Within ωB97X-D3(BJ), gaseous OsOCl4⁻ (doublet, anion of: tetrachlorooxoosmium) is found to have a lowest Hirshfeld spin population on one Cl atom of 0.00 and a highest Hirshfeld spin population on one Cl atom of 0.04.
Within ωB97X-D3(BJ), gaseous MoF2Cl4⁺ (doublet, cation of: tetrachlorodifluoromolybdenum) is found to have a lowest Hirshfeld spin population on one Cl atom of 0.00 and a highest Hirshfeld spin population on one Cl atom of 0.50.
gaseous W(vinyl)Cl5⁻ (doublet, anion of: pentachloro(vinyl)tungsten) was studied in ωB97X-D3(BJ), where its lowest Hirshfeld spin population on one Cl atom equals -0.01 and its highest Hirshfeld spin population on one Cl atom equals 0.07.
Within ωB97X-D3(BJ), gaseous RuHCl3⁺ (doublet, rearranged, cation of: trichlorohydridoruthenium) (remark: a ground state's spin is unsure) is found to have a lowest Hirshfeld spin population on one Cl atom of 0.00 and a highest Hirshfeld spin population on one Cl atom of 0.09.
Within ωB97X-D3(BJ), gaseous SiHCl3⁻ (doublet, anion of: trichlorosilane (TCS)) is found to have a lowest Hirshfeld spin population on one Cl atom of 0.06 and a highest Hirshfeld spin population on one Cl atom of 0.17.
Within ωB97X-D3(BJ), gaseous V(iPr)Cl3 (name: trichloro(isopropyl)vanadium) is found to have a lowest Hirshfeld spin population on one Cl atom of 0.01 and a highest Hirshfeld spin population on one Cl atom of 0.03.
gaseous GeMeCl3⁻ (doublet, anion of: trichloro(methyl)germane) was studied in ωB97X-D3(BJ), where its lowest Hirshfeld spin population on one Cl atom equals 0.08 and its highest Hirshfeld spin population on one Cl atom equals 0.19.
Within ωB97X-D3(BJ), gaseous RuMeCl3⁺ (doublet, cation of: trichloro(methyl)ruthenium) is found to have a lowest Hirshfeld spin population on one Cl atom of 0.07 and a highest Hirshfeld spin population on one Cl atom of 0.15.
Within ωB97X-D3(BJ), gaseous GeEtCl3⁻ (doublet, anion of: trichloro(ethyl)germane) is found to have a lowest Hirshfeld spin population on one Cl atom of 0.08 and a highest Hirshfeld spin population on one Cl atom of 0.19.
gaseous TiHCl2⁻ (triplet, anion of: dichlorohydridotitanium) was studied in ωB97X-D3(BJ), where its lowest Hirshfeld spin population on one Cl atom equals 0.02 and its highest Hirshfeld spin population on one Cl atom equals 0.04.
Within ωB97X-D3(BJ), gaseous WFCl5⁺ (doublet, cation of: pentachlorofluorotungsten) is found to have a lowest Hirshfeld spin population on one Cl atom of 0.00 and a highest Hirshfeld spin population on one Cl atom of 0.50.
gaseous OsOCl3 (name: trichlorooxoosmium) was studied in ωB97X-D3(BJ), where its lowest Hirshfeld spin population on one Cl atom equals 0.05 and its highest Hirshfeld spin population on one Cl atom equals 0.08.
Within ωB97X-D3(BJ), gaseous [(CuCl)2]⁻ (doublet, rearranged, anion of: copper monochloride dimer) is found to have a lowest Hirshfeld spin population on one Cl atom of 0.01 and a highest Hirshfeld spin population on one Cl atom of 0.07.